Calculated properties

VMo2AlC2 (space group P63/mmc) / DFT-PBEsol / elastic constant C33 410.1 GPa / elastic constant C44 139.7 GPa / Poisson's ratio (Hill average) 0.255 / longitudinal speed of sound in a polycrystal 7.815 km/s / transverse speed of sound in a polycrystal 4.481 km/s / elastic Debye temperature 655.1 K
ordered Mg0.25Cd0.25Zn0.5Te0.25S0.75 (space group Cm, #8) / DFT (LDA) / mean electron mass 0.15 m_e
ScZnPO (space group R-3m, #166) / SCAN+rVV10 (remark: doubtful: it includes the strain energy of another functional's geometry) / energy of formation -1.95 eV/atom
W2IrRu (space group P4/mmm, #123) / DFT-PBEsol / volume 14.7 Å³/atom
ZnSiPAs (space group I2_12_12_1, #24) / SCAN (remark: doubtful: it includes the strain energy of another functional's geometry) / energy of formation -0.30 eV/atom
In3Ge2Bi2 (space group C2/m, #12) / HSE12s / calculated band gap 0.00 eV
hexagonal Ga2S3, +2% biaxial (0001) strain at constant perpendicular cell length / DD-r2SCANH / calculated band gap 3.48 eV; vs lab value: unstrained Ga2S3 (α, monoclinic, Cc): optical gap 3.44 eV
ordered PbMgS1.5Se0.5 (space group Pmm2, #25) / DFT-r2SCAN / hole mass (harmonic mean over directions) 0.547 m_e